Calculated properties

formula, system, functional, remark, mean tilt of the tails from the surface normal [degrees]
adsorbate-free monoclinic HfO₂(1̄11) surface, "ordered monolayer of the thiol C11H25NS (R-SH → RS* + H*, R = 11-aminoundecyl, H* on a surface anion), molecular coverage 4.58 nm⁻², 2 per periodic cell", rev-vdW-DF2, "this kind of calculation missed its lab check; such tilts were far too large; protons moved, so the layer isn't quite the equation's product", 41.5
bare Cu(111) substrate, "ordered monolayer of the thiol C10H5F17S (R-SH → RS* + ½ H2, R = 1H,1H,2H,2H-perfluorodecyl), molecular coverage 3.64 nm⁻², 2 per periodic cell", rev-vdW-DF2, this kind of calculation missed its lab check; without the metal adatoms that real thiolates bind; such tilts were far too large, 25
bare Mo(110) substrate, "ordered monolayer of the phosphonic acid C8H19O3P (R-PO(OH)2 → RPO3* + H2, R = octyl), molecular coverage 4.09 nm⁻², 2 per periodic cell", rev-vdW-DF2, this kind of calculation missed its lab check; such tilts were far too large, 43
bare α-Al2O3(0001), "ordered monolayer of the carboxylic acid C11H5F17O2 (R-COOH → RCOO* + H*, R = 1H,1H,2H,2H-perfluorodecyl, H* on a surface anion), 3.41 molecules per nm², 2 per cell", rev-vdW-DF2, this kind of calculation missed its lab check; such tilts were far too large; includes a rearrangement of the surface, 36